First-principles data

[r2SCAN] Ca₃Gd₄O₉ (R3): average electron effective mass = 1.40 m_0
[r²SCAN+rVV10] AlSiPS (P3m1): band-gap shift per unit pressure = -286 meV/GPa, theoretical ∂E_g/∂(ln V) = 7.38 eV, theoretical a_V (lowest direct gap) = 2.42 eV, bulk modulus (K) = 25.8 GPa
[r2SCAN] Eu3SbO6 (R-3): Eu 5d contribution to N(E_F) in states per eV per Eu atom = 0.036, Eu 4f contribution to N(E_F) in states per eV per Eu atom = 3.82, Sb 5s contribution to N(E_F) in states per eV per Sb atom = 0.004, Sb 5p contribution to N(E_F) in states per eV per Sb atom = 0.006, O 2p contribution to N(E_F) in states per eV per O atom = 0.061
[r2SCAN] IrPd4In5 (P4/mmm): mean Bader atomic volume of iridium = 20.6 Å3, mean Bader atomic volume of palladium = 18.4 Å3, mean Bader atomic volume of indium = 15.8 Å3